Simulation summary

We ran HSE06 on r²SCAN geometries on a Ga atom (bonded to 5 O; to 4 O without the defect; 3.64 Å from the defect) at an O vacancy holding one H (charge +1; as H on metal; the missing O was bonded to 2 In, 1 Ga and 1 Zn; nearest metals Ga at 2.1 Å, In at 2.2 Å, Zn at 2.3 Å, In at 2.9 Å and Ga at 3.5 Å) in amorphous In-Ga-Zn oxide (In:Ga:Zn = 2:3:1) (remark: such values missed their lab check; a learned potential made the glass; the sign means little, as η is near 1) and found that its NQCC C_Q for Ga-71 is 10.5 MHz.
We ran PBEsol on HSE06 geometries on a Si-on-Al substitution next to a native O interstitial in alpha-Al₂O₃ (charge 0, spin 1/2, about C1 symmetry, nucleus: Al with 6 O at 1.83 to 2.06 Å, 2.31 Å from the atom with the most spin) (remark: this charge is never the stable one) and found that its ²⁷Al CQ is 4.52 MHz and its Voronoi atomic spin population ρ is -0.005 electrons.